Q: What does r²SCAN give for a Cr substitutional on Mn (site 1 of 3) in MnGa (R-3m, rhombohedral) (1 out of 13) (remark: doubtful)?
A: The average DOS within approximately ±0.4 eV of the Fermi level is 0.541 states/eV per atom, the spin polarization around the Fermi energy is -36.92 %, the net spin magnetic moment per cell is 34.39 μB and the max. atomic spin moment ms is 3.396 μB.